DFT results

| formula | symmetry | system | functional | adsorption energy of NH3 by HSE06+D4 [eV] |
|---|---|---|---|---|
| B6 Co1 Ga5 O18 | P1̄, no. 2 | (111̄)-oriented surface | the study of adsorption in HSE06+D4 (starting from r²SCAN's structures) | -2.30 |